Ge⁻ + S channel of DEA to gaseous GeS / B2GP-PLYP-D3(BJ)//ωB97X-D3(BJ) (remark: not checked against measurements) / 0 K thermochemical threshold energy 4.45 eV
the gas-phase dissociative electron attachment e⁻ + Cu(acac)(PF3) → Cu(acac) + PF3⁻, acac: acetylacetonato / PBE0-D3(BJ)//ωB97X-D3(BJ) (remark: not checked against measurements) / 0 K thermochemical threshold energy 1.69 eV
gas-phase dissociative ionization e⁻ + NsBu2 → CH3CH2CH(CH3)NC(CH3)CH2CH3⁺ + H + 2 e⁻, parent molecule: di-sec-butylaminyl radical / ωB97M-V//ωB97X-D3(BJ) (remark: not checked against measurements) / 0 K thermochemical threshold energy 9.19 eV
gas-phase dissociative electron attachment e⁻ + dmp → (CH3)2NCH2CH2CH⁻ + H, parent molecule: 3-dimethylaminopropyl radical / ωB97M-V//ωB97X-D3(BJ) (remark: not checked against measurements) / 0 K thermochemical threshold energy 3.96 eV
dissociative attachment process e + RhCl2Br → Br + RhCl2⁻ in the gas phase / B2GP-PLYP-D3(BJ)//ωB97X-D3(BJ) (remark: not checked against measurements; a ground state's spin is unsure) / 0 K thermochemical threshold energy -1.58 eV
La⁻ + F channel of DEA to gaseous LaF / PBE0-D3(BJ)//ωB97X-D3(BJ) (remark: not checked against measurements; an atom's spin-orbit lowering may be too small) / 0 K thermochemical threshold energy 6.10 eV
electron-induced fragmentation of gas-phase AsH into H⁺, a neutral arsenic atom and 2 outgoing electrons / ωB97M-V//ωB97X-D3(BJ) (remark: not checked against measurements) / 0 K thermochemical threshold energy 16.23 eV
gas-phase dissociative electron attachment e⁻ + Rh(MeCp)(CO)2 → Rh(MeCp)(CO)⁻ + CO / B2GP-PLYP-D3(BJ)//ωB97X-D3(BJ) (remark: not checked against measurements) / 0 K thermochemical threshold energy 0.95 eV